First-principles data

With r2SCAN+rVV10//rev-vdW-DF2, we obtain for the H-elimination step Mo((CH3)3CN)2(N(CH3)2)2* → Mo((CH3)3CN)2(CH3NCH2)(N(CH3)2)* + H* on an Mo(321) surface carrying 16.2 B atoms nm⁻² (1.67 nm² cell) (remark: the same calculation in rev-vdW-DF2 missed its lab check on clean surfaces' barriers; an adsorbed state may be short-lived; the barrier may be far too high, as the path may not begin at the reactant's lowest pose; only an estimate, as no saddle converged) an activation barrier from the adsorbed reactant of 1.65 eV.
Calculations on the reaction CH3CH2CHC* → CH3CHCHC* + H* on Rh(100) with RPBE//rev-vdW-DF2 yield an activation barrier from the adsorbed reactant of 0.60 eV.
Calculations on the reaction Ru(C6H6)(chd)* → Ru(cyclo[CH2CHCHCHCHCH])(C6H6)* + H* on Al-terminated RuAl(100) precovered with 1.9 CH3CH(CH2)CH3 per nm² (1.61 nm² cell, chd: 1,3-cyclohexadiene) with optB88-vdW//rev-vdW-DF2 (remark: the same calculation in rev-vdW-DF2 missed its lab check on clean surfaces' barriers) yield an activation barrier from the adsorbed reactant of 1.15 eV and an energy of the transition state relative to the gas-phase reactant of 0.17 eV.
With optB88-vdW//rev-vdW-DF2, we obtain for the reaction Ru(cymene)(tmm)* → Ru(cyclo[C(C(CH3)2)CHCHC(CH3)CHCH])(tmm)* + H* on Ru(0001) precovered with 5.0 O per nm² (1.59 nm² cell, cymene: p-cymene, tmm: trimethylenemethane) (remark: the same calculation in rev-vdW-DF2 missed its lab check on clean surfaces' barriers) an activation barrier from the adsorbed reactant of 0.78 eV and an energy of the transition state less that on the clean surface, both relative to the gas of 0.59 eV.
Calculations on the splitting of surface-bound N2H4 into 2 surface-bound NH2 fragments on the (111) face of iridium already carrying 2.9 CH2CHCH2 per square nanometer (1.03 nm² cell) with rev-vdW-DF2 (remark: this method missed its lab check on clean surfaces' barriers; the layer rearranges into a higher form than its reference, and a lower one may exist) yield an activation barrier from the adsorbed reactant of 0.19 eV, a reverse activation barrier from the separately adsorbed products of 1.41 eV and an energy of the transition state less that on the clean surface, both relative to the gas of 0.54 eV.
With RPBE//rev-vdW-DF2, we obtain for SiF2CH3_ad → CH3_ad + SiF2_ad on NiSi(010) (Ni/Si-term., b < a < c) an activation barrier from the adsorbed reactant of 1.08 eV.